The B<sub>Si</sub>-Ge<sub>Si</sub> complex in β-trisilicon tetranitride (most stable geometry for each charge state) was studied in DFT-HSE06 (remark: the supercell may bias an open shell's anisotropy; not checked against measurements), where its P<sub>min</sub> (q = 0), lowest principal value of the elastic dipole tensor P<sub>ij</sub> (P > 0 for expansion) equals -9.0 eV, its middle principal value of the elastic dipole tensor P<sub>ij</sub> at q = 0 (positive = expands the crystal) equals -3.2 eV and its highest principal component of the elastic dipole tensor, P<sub>max</sub> (charge state 0, positive for expansion of the host) equals -1.4 eV. The O<sub>As</sub>-Si<sub>Ga</sub> complex in zinc-blende gallium monoarsenide (most stable geometry for each charge state) was studied in DD-r²SCAN, where its P<sub>min</sub> (q = +2, E<sub>F</sub> at VBM), lowest principal value of the elastic dipole tensor P<sub>ij</sub> (P > 0 for expansion) equals -7.9 eV, its median eigenvalue of P<sub>ij</sub> for q = +2 and E<sub>F</sub> = E<sub>v</sub> (positive = lattice expansion) equals 2.2 eV and its maximum eigenvalue of the elastic dipole tensor P<sub>ij</sub> for q = +2 and E<sub>F</sub> = E<sub>VBM</sub> (positive = expansive) equals 3.0 eV. The Ga<sub>Zr</sub>-Nb<sub>Zr</sub> complex in monoclinic zirconium(IV) oxide (most stable geometry for each charge state) was studied in DFT-r2SCAN (remark: not checked against measurements), where its P<sub>min</sub> (q = 0), lowest principal value of the elastic dipole tensor P<sub>ij</sub> (P > 0 for expansion) equals -15.3 eV, its middle principal value of the elastic dipole tensor P<sub>ij</sub> at q = 0 (positive = expands the crystal) equals -8.7 eV and its highest principal component of the elastic dipole tensor, P<sub>max</sub> (charge state 0, positive for expansion of the host) equals -2.7 eV. Within DFT-HSE06, Mg on C's site next to O on C's site in C in Fd-3m (in its lowest form at each charge) (remark: the spin is unsure) is found to have a P<sub>min</sub> (q = 0), lowest principal value of the elastic dipole tensor P<sub>ij</sub> (P > 0 for expansion) of 25.2 eV, a middle principal value of the elastic dipole tensor P<sub>ij</sub> at q = 0 (positive = expands the crystal) of 33.9 eV and a highest principal component of the elastic dipole tensor, P<sub>max</sub> (charge state 0, positive for expansion of the host) of 46.1 eV. Within DD-r²SCAN, the O<sub>i</sub> defect in diamond-cubic germanium in Fd-3m (ground-state configuration along the migration path) (remark: the same calculation in r2SCAN missed its lab check) is found to have a P<sub>min</sub> (q = 0), lowest principal value of the elastic dipole tensor P<sub>ij</sub> (P > 0 for expansion) of 2.5 eV, a middle principal value of the elastic dipole tensor P<sub>ij</sub> at q = 0 (positive = expands the crystal) of 2.6 eV and a highest principal component of the elastic dipole tensor, P<sub>max</sub> (charge state 0, positive for expansion of the host) of 13.8 eV. The Hf<sub>In</sub>-N<sub>O</sub> complex in cubic diindium trioxide (most stable geometry for each charge state) was studied in DD-r²SCAN (remark: the pair may not be bound; the supercell may bias an open shell's anisotropy; not checked against measurements), where its P<sub>min</sub> (q = +1, E<sub>F</sub> at VBM), lowest principal value of the elastic dipole tensor P<sub>ij</sub> (P > 0 for expansion) equals 0.8 eV, its median eigenvalue of P<sub>ij</sub> for q = +1 and E<sub>F</sub> = E<sub>v</sub> (positive = lattice expansion) equals 1.9 eV and its maximum eigenvalue of the elastic dipole tensor P<sub>ij</sub> for q = +1 and E<sub>F</sub> = E<sub>VBM</sub> (positive = expansive) equals 3.7 eV. The Zr<sub>Sc</sub>-v<sub>Sc</sub> complex in cubic scandium sesquioxide (ground-state configuration along the migration path) was studied in DFT-PBEsol (remark: a rival form or path lies close; not checked against measurements), where its P<sub>min</sub> (q = -2, E<sub>F</sub> at VBM), lowest principal value of the elastic dipole tensor P<sub>ij</sub> (P > 0 for expansion) equals 6.6 eV, its median eigenvalue of P<sub>ij</sub> for q = -2 and E<sub>F</sub> = E<sub>v</sub> (positive = lattice expansion) equals 7.8 eV and its maximum eigenvalue of the elastic dipole tensor P<sub>ij</sub> for q = -2 and E<sub>F</sub> = E<sub>VBM</sub> (positive = expansive) equals 14.6 eV. Within DFT-r2SCAN, Ir on In's site in zinc-blende InP in F-43m (in its lowest form at each charge) is found to have a P<sub>min</sub> (q = +1, E<sub>F</sub> at VBM), lowest principal value of the elastic dipole tensor P<sub>ij</sub> (P > 0 for expansion) of -8.3 eV, a median eigenvalue of P<sub>ij</sub> for q = +1 and E<sub>F</sub> = E<sub>v</sub> (positive = lattice expansion) of -7.9 eV and a maximum eigenvalue of the elastic dipole tensor P<sub>ij</sub> for q = +1 and E<sub>F</sub> = E<sub>VBM</sub> (positive = expansive) of -2.9 eV. C on Si's site next to P on Si's site in 4H-SiC in P63mc (in its lowest form at each charge) was studied in DFT-HSE06 (remark: not checked against measurements), where its P<sub>min</sub> (q = +1, E<sub>F</sub> at VBM), lowest principal value of the elastic dipole tensor P<sub>ij</sub> (P > 0 for expansion) equals -20.8 eV, its median eigenvalue of P<sub>ij</sub> for q = +1 and E<sub>F</sub> = E<sub>v</sub> (positive = lattice expansion) equals -18.0 eV and its maximum eigenvalue of the elastic dipole tensor P<sub>ij</sub> for q = +1 and E<sub>F</sub> = E<sub>VBM</sub> (positive = expansive) equals -16.3 eV. Within DFT-HSE06, the In<sub>Ga</sub>-Ga<sub>i</sub> complex in wurtzite gallium mononitride in P6<sub>3</sub>mc (most stable geometry for each charge state) (remark: not checked against measurements) is found to have a P<sub>min</sub> (q = +3, E<sub>F</sub> at VBM), lowest principal value of the elastic dipole tensor P<sub>ij</sub> (P > 0 for expansion) of 21.4 eV, a median eigenvalue of P<sub>ij</sub> for q = +3 and E<sub>F</sub> = E<sub>v</sub> (positive = lattice expansion) of 29.6 eV and a maximum eigenvalue of the elastic dipole tensor P<sub>ij</sub> for q = +3 and E<sub>F</sub> = E<sub>VBM</sub> (positive = expansive) of 31.8 eV. Within DFT-r2SCAN, the Ga<sub>Al</sub>-v<sub>O</sub> complex in θ-aluminum(III) oxide in C2/m (most stable geometry for each charge state) (remark: not checked against measurements) is found to have a P<sub>min</sub> (q = -2, E<sub>F</sub> at VBM), lowest principal value of the elastic dipole tensor P<sub>ij</sub> (P > 0 for expansion) of 9.8 eV, a median eigenvalue of P<sub>ij</sub> for q = -2 and E<sub>F</sub> = E<sub>v</sub> (positive = lattice expansion) of 10.2 eV and a maximum eigenvalue of the elastic dipole tensor P<sub>ij</sub> for q = -2 and E<sub>F</sub> = E<sub>VBM</sub> (positive = expansive) of 17.2 eV. The Hf<sub>Si</sub>-Cu<sub>i</sub> complex in alpha-quartz silicon(IV) oxide in P3<sub>2</sub>21 (most stable geometry for each charge state) was studied in DFT-r2SCAN (remark: not checked against measurements), where its P<sub>min</sub> (q = +1, E<sub>F</sub> at VBM), lowest principal value of the elastic dipole tensor P<sub>ij</sub> (P > 0 for expansion) equals 1.9 eV, its median eigenvalue of P<sub>ij</sub> for q = +1 and E<sub>F</sub> = E<sub>v</sub> (positive = lattice expansion) equals 5.4 eV and its maximum eigenvalue of the elastic dipole tensor P<sub>ij</sub> for q = +1 and E<sub>F</sub> = E<sub>VBM</sub> (positive = expansive) equals 11.7 eV. Within DFT-r2SCAN, the N<sub>O</sub>-Zn<sub>Ga</sub> complex in beta-gallium sesquioxide (most stable geometry for each charge state) (remark: the pair may not be bound; the supercell may bias an open shell's anisotropy; not checked against measurements) is found to have a P<sub>min</sub> (q = -1, E<sub>F</sub> at VBM), lowest principal value of the elastic dipole tensor P<sub>ij</sub> (P > 0 for expansion) of 4.0 eV, a median eigenvalue of P<sub>ij</sub> for q = -1 and E<sub>F</sub> = E<sub>v</sub> (positive = lattice expansion) of 6.6 eV and a maximum eigenvalue of the elastic dipole tensor P<sub>ij</sub> for q = -1 and E<sub>F</sub> = E<sub>VBM</sub> (positive = expansive) of 8.7 eV. Within DD-r²SCAN, Y on Hf's site next to a vacancy of O in HfZrO4 in Pc (an ordered alloy, in its lowest form at each charge) (remark: not checked against measurements) is found to have a P<sub>min</sub> (q = -1, E<sub>F</sub> at VBM), lowest principal value of the elastic dipole tensor P<sub>ij</sub> (P > 0 for expansion) of 4.5 eV, a median eigenvalue of P<sub>ij</sub> for q = -1 and E<sub>F</sub> = E<sub>v</sub> (positive = lattice expansion) of 7.6 eV and a maximum eigenvalue of the elastic dipole tensor P<sub>ij</sub> for q = -1 and E<sub>F</sub> = E<sub>VBM</sub> (positive = expansive) of 11.0 eV. Vanadium in an interstitial position in argutite (germanium(IV) oxide) (ground-state configuration along the migration path) was studied in DFT-PBEsol (remark: the supercell may bias an open shell's anisotropy; not checked against measurements), where its P<sub>min</sub> (q = +3, E<sub>F</sub> at VBM), lowest principal value of the elastic dipole tensor P<sub>ij</sub> (P > 0 for expansion) equals 14.7 eV, its median eigenvalue of P<sub>ij</sub> for q = +3 and E<sub>F</sub> = E<sub>v</sub> (positive = lattice expansion) equals 22.1 eV and its maximum eigenvalue of the elastic dipole tensor P<sub>ij</sub> for q = +3 and E<sub>F</sub> = E<sub>VBM</sub> (positive = expansive) equals 37.0 eV. Within DD-r²SCAN, the Sb<sub>Sn</sub> defect in rutile tin(IV) oxide in P4<sub>2</sub>/mnm (most stable geometry for each charge state) (remark: not checked against measurements) is found to have a P<sub>min</sub> (q = +1, E<sub>F</sub> at VBM), lowest principal value of the elastic dipole tensor P<sub>ij</sub> (P > 0 for expansion) of -6.6 eV, a median eigenvalue of P<sub>ij</sub> for q = +1 and E<sub>F</sub> = E<sub>v</sub> (positive = lattice expansion) of -4.3 eV and a maximum eigenvalue of the elastic dipole tensor P<sub>ij</sub> for q = +1 and E<sub>F</sub> = E<sub>VBM</sub> (positive = expansive) of -1.6 eV. Within HSEsol, the Al<sub>Mg</sub>-v<sub>Mg</sub> complex in MgO (magnesium monoxide) in Fm-3m (most stable geometry for each charge state) (remark: not checked against measurements) is found to have a P<sub>min</sub> (q = -1, E<sub>F</sub> at VBM), lowest principal value of the elastic dipole tensor P<sub>ij</sub> (P > 0 for expansion) of -4.1 eV, a median eigenvalue of P<sub>ij</sub> for q = -1 and E<sub>F</sub> = E<sub>v</sub> (positive = lattice expansion) of -1.8 eV and a maximum eigenvalue of the elastic dipole tensor P<sub>ij</sub> for q = -1 and E<sub>F</sub> = E<sub>VBM</sub> (positive = expansive) of -1.5 eV. Within DD-r²SCAN, the Pd<sub>Zn</sub> defect in zincite (zinc monoxide) (most stable geometry for each charge state) (remark: not checked against measurements) is found to have a P<sub>min</sub> (q = 0), lowest principal value of the elastic dipole tensor P<sub>ij</sub> (P > 0 for expansion) of 3.1 eV, a middle principal value of the elastic dipole tensor P<sub>ij</sub> at q = 0 (positive = expands the crystal) of 4.2 eV and a highest principal component of the elastic dipole tensor, P<sub>max</sub> (charge state 0, positive for expansion of the host) of 8.6 eV. The Au<sub>Si</sub>-Cr<sub>i</sub> complex in diamond cubic elemental silicon (most stable geometry for each charge state) was studied in DFT-HSE06, where its P<sub>min</sub> (q = 0), lowest principal value of the elastic dipole tensor P<sub>ij</sub> (P > 0 for expansion) equals 2.9 eV, its middle principal value of the elastic dipole tensor P<sub>ij</sub> at q = 0 (positive = expands the crystal) equals 2.9 eV and its highest principal component of the elastic dipole tensor, P<sub>max</sub> (charge state 0, positive for expansion of the host) equals 12.8 eV. The v<sub>Te</sub>-H<sub>i</sub> complex in sphalerite-type cadmium(II) telluride (most stable geometry for each charge state) was studied in DFT-HSE06 (remark: the pair may not be bound; not checked against measurements), where its P<sub>min</sub> (q = +3, E<sub>F</sub> at VBM), lowest principal value of the elastic dipole tensor P<sub>ij</sub> (P > 0 for expansion) equals 14.7 eV, its median eigenvalue of P<sub>ij</sub> for q = +3 and E<sub>F</sub> = E<sub>v</sub> (positive = lattice expansion) equals 15.9 eV and its maximum eigenvalue of the elastic dipole tensor P<sub>ij</sub> for q = +3 and E<sub>F</sub> = E<sub>VBM</sub> (positive = expansive) equals 16.4 eV. Within DFT-HSE06, the Au<sub>i</sub> defect in BN (boron nitride) in F-43m (ground-state configuration along the migration path) (remark: not checked against measurements) is found to have a P<sub>min</sub> (q = -1, E<sub>F</sub> at VBM), lowest principal value of the elastic dipole tensor P<sub>ij</sub> (P > 0 for expansion) of 45.8 eV, a median eigenvalue of P<sub>ij</sub> for q = -1 and E<sub>F</sub> = E<sub>v</sub> (positive = lattice expansion) of 62.7 eV and a maximum eigenvalue of the elastic dipole tensor P<sub>ij</sub> for q = -1 and E<sub>F</sub> = E<sub>VBM</sub> (positive = expansive) of 91.7 eV. The Cl<sub>O</sub>-Cl<sub>O</sub> complex in cuprite (red copper oxide) (most stable geometry for each charge state) was studied in DD-r²SCAN (remark: not checked against measurements), where its P<sub>min</sub> (q = 0), lowest principal value of the elastic dipole tensor P<sub>ij</sub> (P > 0 for expansion) equals -9.3 eV, its middle principal value of the elastic dipole tensor P<sub>ij</sub> at q = 0 (positive = expands the crystal) equals -5.1 eV and its highest principal component of the elastic dipole tensor, P<sub>max</sub> (charge state 0, positive for expansion of the host) equals -1.8 eV. The Sc<sub>Al</sub>-v<sub>N</sub> complex in wurtzite aluminium nitride in P6<sub>3</sub>mc (most stable geometry for each charge state) was studied in DD-r²SCAN (remark: not checked against measurements), where its P<sub>min</sub> (q = +1, E<sub>F</sub> at VBM), lowest principal value of the elastic dipole tensor P<sub>ij</sub> (P > 0 for expansion) equals 3.5 eV, its median eigenvalue of P<sub>ij</sub> for q = +1 and E<sub>F</sub> = E<sub>v</sub> (positive = lattice expansion) equals 6.1 eV and its maximum eigenvalue of the elastic dipole tensor P<sub>ij</sub> for q = +1 and E<sub>F</sub> = E<sub>VBM</sub> (positive = expansive) equals 8.9 eV. Within DFT-HSE06, Al on Hf's site next to Ta on Hf's site in HfO2 in Pca21 (in its lowest form at each charge) (remark: the supercell may bias an open shell's anisotropy; not checked against measurements) is found to have a P<sub>min</sub> (q = +1, E<sub>F</sub> at VBM), lowest principal value of the elastic dipole tensor P<sub>ij</sub> (P > 0 for expansion) of -12.7 eV, a median eigenvalue of P<sub>ij</sub> for q = +1 and E<sub>F</sub> = E<sub>v</sub> (positive = lattice expansion) of -9.1 eV and a maximum eigenvalue of the elastic dipole tensor P<sub>ij</sub> for q = +1 and E<sub>F</sub> = E<sub>VBM</sub> (positive = expansive) of -2.5 eV.